Computed values

Q: What does r2SCAN on HSE06 geometries give for a nearest-neighbor Al_{Mg}–V_{Mg} pair in magnesium monoxide (charge 0, spin 1/2, about Cs symmetry, nucleus: O with 6 Mg at 2.08 to 2.16 Å, 2.92 Å from the atom with the most spin, mean of 2 alike) (remark: HSE06, which gave the structure, may spread the hole too far; its structure isn't quite that of the measured centre)?
A: The electric quadrupole interaction constant eQV_zz/h of O-17 is -0.71 MHz and the Voronoi spin population of the atom is 0.035 electrons.

Task: estimate the HSE06 result for a nearest-neighbor Hf_{Al}–Zr_{Al} pair in corundum (aluminum(III) oxide) (charge +1, spin 1/2, about C3 symmetry, nucleus: O with 3 Al at 1.85 to 2.01 Å and 1 Hf at 2.00 Å, 4.04 Å from the atom with the most spin, mean of 3 alike) (remark: the sign means little, as η is near 1).
Answer: electric quadrupole interaction constant eQV_zz/h of O-17 2.31 MHz and asymmetry parameter η 0.92

Q: What does r2SCAN on HSE06 geometries give for Y on Zr's site next to a vacancy of O in HfZrO4 in Pc (polar orthorhombic phase, Hf and Zr in alternate (001) planes, charge +2, spin 1/2, on the O site with 1 Hf and 2 Zr at a mean 2.11 Å, about C1 symmetry, nucleus: O with 1 Zr at 2.13 Å, 2 Hf at 2.18 Å and 1 Y at 2.79 Å, 2.62 Å from the atom with the most spin)?
A: The electric quadrupole interaction constant eQV_zz/h of O-17 is -1.59 MHz and the Voronoi spin population of the atom is 0.042 electrons.

Q: What does r2SCAN on HSE06 geometries give for a nearest-neighbor F_{O}–Ga_{Zr} pair in m-zirconium(IV) oxide (charge -1, spin 1/2, on the O site with 3 Zr at a mean 2.09 Å, about C1 symmetry, nucleus: O with 2 Zr at 2.03 to 2.06 Å and 1 Ga at 2.07 Å, 2.07 Å from the atom with the most spin) (remark: this charge is never the stable one)?
A: The electric quadrupole interaction constant eQV_zz/h of O-17 is -1.17 MHz and the Voronoi spin population of the atom is 0.041 electrons.